1. InNb₂ (Cmcm, #63): rev-vdW-DF2 electronic density of states near the Fermi level (within about 0.2 eV) 0.639 states/eV per atom
2. PtNb2Te6 (C2/m): rev-vdW-DF2 electronic density of states near the Fermi level (within about 0.2 eV) 0.528 states/eV per atom
3. BiCa₃O₆ (R-3, #148), using the Sr₃BiO₆ cell parameters: r2SCAN meta-GGA electronic density of states near the Fermi level (within about 0.2 eV) 1.484 states/eV per atom
4. PtLa₄Se₃ (Cmmm, #65), +1% [010] uniaxial strain, lateral dimensions fixed: GGA-PBEsol electronic density of states near the Fermi level (within about 0.2 eV) 0.648 states/eV per atom, energy relative to the unstrained structure 1.053 meV atom⁻¹, σ (uniaxial, tension positive) 1.289 GPa
5. SnMoS4 (Cm): rev-vdW-DF2 electronic density of states near the Fermi level (within about 0.2 eV) 0.365 states/eV per atom
6. In₂Co₂Ir₂ZrHf (P-4m2, #115), -2.4% (001) biaxial strain: v2-sregTM electronic density of states near the Fermi level (within about 0.2 eV) 0.319 states/eV per atom, spin polarization near EF 88.82 %, highest spin magnetic moment among all atomic sites 1.156 Bohr magnetons
7. MoB-type tungsten monoboride, +1% (110) biaxial strain: GGA-PBEsol electronic density of states near the Fermi level (within about 0.2 eV) 0.305 states/eV per atom, energy relative to the unstrained structure 4.671 meV atom⁻¹, mean in-plane stress σ∥ (positive = tensile) 7.298 GPa
8. MnP-type vanadium monosulfide, -2.4% (010) biaxial strain: DFT-LDA electronic density of states near the Fermi level (within about 0.2 eV) 0.894 states/eV per atom
9. MnCo4Pd4 (I4/mmm): GGA-PBEsol electronic density of states near the Fermi level (within about 0.2 eV) 0.981 states/eV per atom, spin polarization near EF -54.38 %, Hill-averaged shear modulus GH 72.56 GPa, E_VRH 193.2 GPa, C11 316.5 GPa, C12 94.48 GPa
10. NiCoCeAs₂ (P4/nmm, #129), -1.2% [110] uniaxial strain: r2SCAN meta-GGA electronic density of states near the Fermi level (within about 0.2 eV) 0.649 states/eV per atom, energy relative to the unstrained structure 1.058 meV atom⁻¹, σ (uniaxial, tension positive) -1.678 GPa
11. Ta5Al (C2/m): HISS electronic density of states near the Fermi level (within about 0.2 eV) 0.482 states/eV per atom
12. tetragonal CuZr₂: WC electronic density of states near the Fermi level (within about 0.2 eV) 0.632 states/eV per atom, average vF 3.911 10⁵ m/s
13. Mn2Co4AlSn (R-3m), on the lattice of Mn2Co4AlGe: HSE06 hybrid DFT electronic density of states near the Fermi level (within about 0.2 eV) 0.439 states/eV per atom, spin polarization near EF -46.43 %, highest spin magnetic moment among all atomic sites 3.852 Bohr magnetons
14. AlK₂F₆ (P-3m1, #164): LAK electronic density of states near the Fermi level (within about 0.2 eV) 1.396 states/eV per atom
15. WMo (Cmm2), +1% biaxial strain in the (001) plane: r2SCAN+rVV10 electronic density of states near the Fermi level (within about 0.2 eV) 0.504 states/eV per atom
16. Nb5Cr4 (I4/mmm), on the lattice of V5Cr4: SOGGA electronic density of states near the Fermi level (within about 0.2 eV) 0.577 states/eV per atom
17. NiIrPt₂Si₄ (Pm, #6): LAK electronic density of states near the Fermi level (within about 0.2 eV) 0.230 states/eV per atom
18. Sc₂YGe₄ (Immm, #71): GGA-PBEsol electronic density of states near the Fermi level (within about 0.2 eV) 0.370 states/eV per atom
19. CoPtFe6 (P-6m2): HISS (remark: not the ground state) electronic density of states near the Fermi level (within about 0.2 eV) 0.360 states/eV per atom, spin polarization near EF -29.05 %, highest spin magnetic moment among all atomic sites 3.340 Bohr magnetons
20. HfCu₂P₂ (P-3m1, #164), -0.5% (0001) biaxial strain: optB88-vdW electronic density of states near the Fermi level (within about 0.2 eV) 0.127 states/eV per atom, energy relative to the unstrained structure 0.658 meV atom⁻¹, mean in-plane stress σ∥ (positive = tensile) -1.296 GPa
21. NiAs-type BeTe (P63/mmc), at 5 GPa: SCAN electronic density of states near the Fermi level (within about 0.2 eV) 0.148 states/eV per atom
22. Sn₃MgS₂Se₂ (R-3m, #166): GGA-PBEsol electronic density of states near the Fermi level (within about 0.2 eV) 0.052 states/eV per atom
23. SnZn₃Rh₄ (I4/mmm, #139): r2SCAN+SOC electronic density of states near the Fermi level (within about 0.2 eV) 0.302 states/eV per atom
24. Ga₃BAs₄ (P3m1, #156): GGA-PBEsol electronic density of states near the Fermi level (within about 0.2 eV) 0.026 states/eV per atom
25. Al₂ScC₆ (P6/mmm, #191), using the ScAl₂B₆ cell parameters: GGA-PBEsol electronic density of states near the Fermi level (within about 0.2 eV) 0.364 states/eV per atom
26. Sr2Au3ZnGa4 (P-4m2): WC electronic density of states near the Fermi level (within about 0.2 eV) 0.427 states/eV per atom
27. Cd₆PtSr (P4/mmm, #123): AM05 electronic density of states near the Fermi level (within about 0.2 eV) 0.501 states/eV per atom
28. Au₂PbBaAs₂ (P-3m1, #164): GGA-PBEsol electronic density of states near the Fermi level (within about 0.2 eV) 0.161 states/eV per atom
29. NbSe (niobium monoselenide) (P-6m2, #187), using the NbS cell parameters: OFR2 electronic density of states near the Fermi level (within about 0.2 eV) 0.541 states/eV per atom, average vF 5.814 10⁵ m/s
30. Al₅Co (P4/mmm, #123): r2SCAN meta-GGA electronic density of states near the Fermi level (within about 0.2 eV) 0.372 states/eV per atom, Hill-averaged shear modulus GH 65.55 GPa, E_VRH 164.8 GPa, C11 254.9 GPa, C12 43.24 GPa, C13 59.39 GPa
31. AgCO3 (R-3c), +3% biaxial strain in the (0001) plane: DFT-LDA electronic density of states near the Fermi level (within about 0.2 eV) 0.482 states/eV per atom
32. Ru₃HfSi₄ (Pm, #6): SOGGA electronic density of states near the Fermi level (within about 0.2 eV) 0.283 states/eV per atom